amorphous In-Zn oxide (In:Zn = 1:1), nearest metal to an H on metal at an O vacancy holding one H (charge -1; with two electrons trapped on metals)
functional: HSE06 ΔSCF on r²SCAN geometries
remark: not checked against measurements; a learned potential made the glass; most sites may ionize in a larger cell; some sites aren't minima in HSE06; most sites are probably less stable than at charge +1
In 3d binding energy shift scatter (1σ, 5 sites where the selected atom is In): 0.32 eV
Zn 2p binding energy shift scatter (1σ, 12 sites where the selected atom is Zn): 0.29 eV

a-In–Ga–Zn–O with cation ratio In:Ga:Zn = 1:4:1, metal with a share of the trapped electrons at interstitial H (charge -1; with two electrons trapped on metals)
functional: HSE06 ΔSCF on r²SCAN geometries
remark: not checked against measurements; a learned potential made the glass; some sites may ionize in a larger cell; some sites aren't minima in HSE06; most sites include a lasting rearrangement of the glass; most sites are probably less stable than at charge +1
In 3d binding energy shift scatter (1σ, 33 sites where the selected atom is In): 0.29 eV

a-In–Ga–Zn–O with cation ratio In:Ga:Zn = 3:2:1, metal with a share of the trapped electrons at interstitial H (charge -1; with two electrons trapped on metals)
functional: r²SCAN ΔSCF
remark: not checked against measurements; a learned potential made the glass; most sites may ionize in a larger cell; some sites include a lasting rearrangement of the glass; most sites are probably less stable than at charge +1
In 3d binding energy shift scatter (1σ, 45 sites where the selected atom is In): 0.23 eV

a-In–Ga–Zn–O with cation ratio In:Ga:Zn = 4:1:1, metal atom (of those within 4 Å) whose 1s level changes most at an O vacancy (charge +2)
functional: r²SCAN ΔSCF
remark: not checked against measurements; a learned potential made the glass; most sites include a lasting rearrangement of the glass
In 3d binding energy shift scatter (1σ, 22 sites where the selected atom is In): 0.35 eV